DFT results

| Crystal | Symmetry | Theory | Vacuum work function [eV] |
|---|---|---|---|
| (100)-oriented MnCo surface | Imma, no. 74 | r2SCAN | 3.79 |
| (10-1)-oriented Mn4IrGa surface | P2_1/m, no. 11 | r2SCAN | 4.04 |